Computed values

PBEsol gives Ga3BN3As (P3m1) (remark: doubtful: the cell is unstable against strain in DFT) an elastic constant C11 of 220.2 GPa, an elastic constant C12 of 119.0 GPa, an elastic constant C13 of 13.45 GPa, an elastic constant C33 of 81.70 GPa and an elastic constant C44 of -19.28 GPa.

PBEsol predicts that Al₂In₂PSb₃ (P4̄m2, No. 115) has a bulk modulus B of 53 GPa.

PBEsol gives Nb₂Os (P3̄m1, No. 164) a mean atomic volume of 16 Å^3/atom.

MACE-MPA-0 (machine-learned potential) predicts that CuGeP₂ (I4̄2d, No. 122) (remark: without LO-TO splitting) has a highest Γ-point phonon frequency of 296 1/cm.

PBEsol predicts that GeO₄Rh (Cmmm, No. 65) (uniaxially strained by -1% along [010]) has a lowest optical-branch frequency at the BZ center (negative for an imaginary mode) of 123.3 1/cm.

SevenNet-0 (machine-learned potential) gives FLi₂O₂Rh (P3̄m1, No. 164) an elastic constant C44 of 17.77 GPa, a Poisson's ratio νH in the Hill approximation of 0.388, an aggregate compressional wave velocity VP of 5.141 km s⁻¹, a polycrystalline shear wave velocity of 2.199 km s⁻¹ and a θD from the mean sound velocity of 347.3 K.

optB88-vdW gives CaCdCu₄O₆ (Pmm2, No. 25) a mean atomic volume of 12 Å^3/atom.

PET-OMat-S (machine-learned potential) predicts that Ba₂Ca₇SrZn₂ (I4mm, No. 107) has an elastic constant C44 of 11.36 GPa, a Poisson's ratio νH in the Hill approximation of 0.257, an aggregate compressional wave velocity VP of 3.338 km s⁻¹, a polycrystalline shear wave velocity of 1.910 km s⁻¹ and a θD from the mean sound velocity of 184.3 K.

PBEsol predicts that monoclinic Cu₂GeS₃ (uniaxially strained by +0.8% along [001]) has a lowest optical-branch frequency at the BZ center (negative for an imaginary mode) of 67.29 1/cm.

SOGGA11 predicts that BNbO₄ (F4̄3m, No. 216) has a formation energy of -2.5 eV per atom.

PBEsol gives GaGe2Bi (I-42d) (remark: without LO-TO splitting) a highest Γ-point phonon frequency of 260 1/cm.

PBEsol gives C₂NbW₂Zr (Pm, No. 6) a bulk resistivity at room temperature of 26 uOhm cm.

HSE06 predicts that Ba₄O₅Pb (I4, No. 79) has a lowest optical-branch frequency at the BZ center (negative for an imaginary mode) of -78.45 1/cm.

TM predicts that HfO₂ (Pmn2₁, No. 31) (sheared by +2.25% between the [100] and [010] axes) has an E_strain of 1.606 meV atom⁻¹ and a shear stress of 2.068 GPa.

r2SCAN gives O₄Rb₂Te (I4/mmm, No. 139) a lowest optical-branch frequency at the BZ center (negative for an imaginary mode) of 99.18 1/cm, a mean κ_lat (T = 300 K) of 5.484 W/mK, a phonon thermal conductivity perpendicular to the c-axis at 300 K of 7.348 W/mK and a mean κ_lat of the monoisotopic crystal at T = 300 K of 5.519 W/mK.

r2SCAN gives Ge₃N₈Zr₃ (R3̄m, No. 166) a CBM effective mass of 0.55 m_0.